Calculated properties

Calculations on a two-dimensional crystal of ordered WTe0.75S1.25 (-0.75% biaxial strain in its plane) with PET-OMat-S (machine-learned potential) yield a strain energy of 1.380 meV per atom and a mean in-plane 2D stress (positive = tensile) of -0.901 N/m.
With AM05, we obtain for orthorhombic Cu2CdSnTe2S2 (space group #42) (+3% biaxial strain in the (001) plane) a strain energy of 8.019 meV per atom and an average in-plane stress (tensile positive) of 1.740 GPa.
With PET-OMat-S (machine-learned potential), we obtain for tetragonal Ti2Ta2Ru5Ni (space group #99) (-3.6% uniaxial strain along [100]) a strain energy of 14.49 meV per atom and a uniaxial stress (tension positive) of -8.836 GPa.
Calculations on K2HfF6 (space group C2/c) (+2% biaxial strain in the (001) plane) with LDA yield a strain energy of 2.399 meV per atom and an average in-plane stress (tensile positive) of 1.868 GPa.
Calculations on Pd2PtCo3O6 (space group C2/m) (+1.5% biaxial strain in the (010) plane) with PET-OMAD-S (machine-learned potential) yield a strain energy of 6.894 meV per atom and an average in-plane stress (tensile positive) of 7.126 GPa.
Calculations on tetragonal Sr2ZrSnO6 (space group #87) (+2.25% biaxial strain in the (001) plane, other dimensions held) with GGA-PBEsol yield a strain energy of 13.36 meV per atom and an average in-plane stress (tensile positive) of 7.016 GPa.
With GGA-PBE, we obtain for a two-dimensional crystal of ordered In0.5Ga0.5S (+1% biaxial strain in its plane) a strain energy of 1.245 meV per atom and a mean in-plane 2D stress (positive = tensile) of 0.812 N/m.
With GFN1-xTB (tight binding), we obtain for InGaPAs (space group P3m1) (+1.2% biaxial strain in the (0001) plane) a strain energy of 2.652 meV per atom and an average in-plane stress (tensile positive) of 1.420 GPa.
Calculations on tetragonal K2Na2OI2 (space group #139) (+1.8% shear strain between [100] and [001]) with GGA-PBEsol yield a strain energy of 0.155 meV per atom and a σ_shear of 0.093 GPa.
With MACE-MPA-0 (machine-learned potential), we obtain for SnGeSi4 (space group P3m1) (-1.5% uniaxial strain along [1-100]) a strain energy of 1.519 meV per atom and a uniaxial stress (tension positive) of -1.384 GPa.
Calculations on monoclinic TiIr3O8 (space group #10) (+1% uniaxial strain along [001]) with SevenNet-0 (machine-learned potential) yield a strain energy of 0.262 meV per atom and a uniaxial stress (tension positive) of 0.767 GPa.
Calculations on rhombohedral GaAlO3 (space group #155) (+2.4% uniaxial strain along [0001]) with PET-OMAD-S+D3(BJ) (machine-learned potential) yield a strain energy of 5.088 meV per atom and a uniaxial stress (tension positive) of 7.583 GPa.